Calculated properties

| Formula | Space group | Case | Method | Calculated direct gap Eg,dir [eV] | observed |
|---|---|---|---|---|---|
| In2PbBr2I2 | C2/m | +2.4% biaxial strain in the (100) plane, other dimensions held | M05 | 3.234 | - |
| AlAs | P42/mnm | - | GW (G0W0@LDA) | 2.054 | AlAs (phase not stated): smallest direct gap 3.05 eV (4 K) |
| Ba3S2Se | P-3m1 | - | DFT (LDA) | 2.151 | - |
| Mg3BaS4 | P63/mmc | in the BaMg3Se4 lattice | DD-RSH-CAM | 3.313 | - |